Calculated properties

Crystal; System; Theory; Remark; Calculated mean energy of the minority-spin Se p level in the gap (above the valence band edge) [eV]; Calculated bottom of the minority-spin Se p level in the gap (above the valence band edge) [eV]; Calculated top of the minority-spin Se p level in the gap (above the valence band edge) [eV]; Filling of the minority-spin Se p level in the gap [%]; Share on Se of the minority-spin Se p level in the gap [%]
InGaZnO4:Se (R3m, 11.1% substitution on the Ga site, [Se] = 1.4×10²¹ cm⁻³); crystal with separate Ga and Zn layers, neutral dopants in a periodic supercell, undoped r2SCAN lattice parameters, C_s site symmetry, without SOC; HSE06 on r2SCAN geometries; "not checked against measurements; another form is close in energy, and other methods may prefer it"; 3.21; 3.19; 3.24; 0.0; 53